First-principles data

1. MoSc2O6 in P42/mnm, (110) surface, outermost layer O, subsurface 2 O, from the bulk band edges: r²SCAN ionization potential 7.3 eV